First-principles data

Crystal	Symmetry	System	Functional	Density of states within about 0.4 eV of the Fermi level [states/eV per atom]
La3SeS2	P-3m1	neutral S vacancy, 24-atom cell	PBEsol	0.608
CuIr$_{7}$	#225	-	PBEsol	1.184